DFT results

Formula & Space group & Case & Functional & Remark & Result \\
\hline
wurtzite AlN & P63mc & Se on N's site, charge 0, spin 1/2, about Cs symmetry, nucleus: Al with 3 N at 1.88 to 1.89 Å, 1 Se at 2.36 Å and 2 Al at 2.62 to 2.64 Å, with the most spin & HSE & rough, as it's sensitive to the k-mesh & quadrupole coupling eQVzz/h of ²⁷Al 3.73 MHz; field-gradient asymmetry η 0.80 \\
alpha-Al2O3 & R-3c & C on Al's site next to Zn on Al's site, charge +2, spin 1, about C1 symmetry, nucleus: Al with 6 O at 1.79 to 2.00 Å, 3.32 Å from the atom with the most spin & r²SCAN on HSE06 geometries & - & quadrupole coupling eQVzz/h of ²⁷Al -3.86 MHz; net spin on the atom (in its Voronoi cell) -0.008 electrons \\
monoclinic gallia & - & aluminum-iron pair (Al$_\text{Ga}$–Fe$_\text{Ga}$), charge +1, spin 2, on the Ga site with 6 O at a mean 2.00 Å and the Ga site with 6 O at a mean 2.00 Å, about C1 symmetry, nucleus: Al with 6 O at 1.87 to 1.99 Å, part of the defect, 3.07 Å from the atom with the most spin & PBEsol on HSE06 geometries & the ground state is unsure & quadrupole coupling eQVzz/h of ²⁷Al 5.04 MHz; net spin on the atom (in its Voronoi cell) 0.004 electrons \\
ordered Hf$_{0.5}$Zr$_{0.5}$O$_{2}$ & Pc & aluminum-tungsten pair (Al$_\text{Hf}$–W$_\text{Hf}$), polar orthorhombic phase, Hf and Zr in alternate (001) planes, charge -2, spin 3/2, about C1 symmetry, nucleus: Al with 6 O at 1.87 to 2.12 Å, part of the defect, 3.71 Å from the atom with the most spin & r²SCAN on HSE06 geometries & - & quadrupole coupling eQVzz/h of ²⁷Al -6.96 MHz; net spin on the atom (in its Voronoi cell) 0.002 electrons \\
alpha-quartz germanium oxide & P3$_{1}$21 & aluminum-nitrogen pair (Al$_\text{Ge}$–N$_\text{O}$), charge 0, spin 1, about C1 symmetry, nucleus: Al with 3 O at 1.70 to 1.71 Å and 1 N at 1.97 Å, part of the defect, 1.97 Å from the atom with the most spin & PBEsol on HSE06 geometries & - & quadrupole coupling eQVzz/h of ²⁷Al 16.3 MHz; net spin on the atom (in its Voronoi cell) -0.002 electrons \\
3C-SiC & F-43m & Al on Si's site next to Al on Si's site, 3C polytype, charge -1, spin 1/2, about C2v symmetry, nucleus: Al with 4 C at 1.96 to 2.01 Å, part of the defect, 2.01 Å from the atom with the most spin, mean of 2 alike & DD-PBE0 on HSE06 geometries & - & quadrupole coupling eQVzz/h of ²⁷Al 8.21 MHz; net spin on the atom (in its Voronoi cell) 0.030 electrons \\
hexagonal lanthanum(III) oxide & - & aluminum-yttrium pair (Al$_\text{La}$–Y$_\text{La}$), charge -1, spin 1/2, about Cs symmetry, nucleus: Al with 4 O at 1.78 to 1.82 Å, 1 Y at 3.19 Å and 2 La at 3.24 Å, part of the defect, 3.19 Å from the atom with the most spin & HSE & - & quadrupole coupling eQVzz/h of ²⁷Al 8.87 MHz; field-gradient asymmetry η 0.10; net spin on the atom (in its Voronoi cell) 0.004 electrons; net s spin on the atom (in its PAW sphere) 0.002 electrons; net p spin on the atom (in its PAW sphere) 0.001 electrons; net d spin on the atom (in its PAW sphere) 0.001 electrons \\
bixbyite indium sesquioxide & - & aluminum-aluminum pair (Al$_\text{In}$–Al$_\text{In}$), charge +1, spin 1/2, on the In site with 6 O at a mean 2.18 Å and the In site with 6 O at a mean 2.19 Å, about C1 symmetry, nucleus: Al with 5 O at 1.84 to 1.95 Å, part of the defect, 2.85 Å from the atom with the most spin & r²SCAN on HSE06 geometries & - & quadrupole coupling eQVzz/h of ²⁷Al 6.00 MHz; net spin on the atom (in its Voronoi cell) -0.002 electrons \\